Computed values

Calculations on TiV3Pd8 (space group C2/m) with HISS (remark: doubtful: it includes the strain energy of another functional's geometry) yield an alloy formation enthalpy from the Immm parent compounds VPd2 and TiPd2 of 2.093 meV/atom.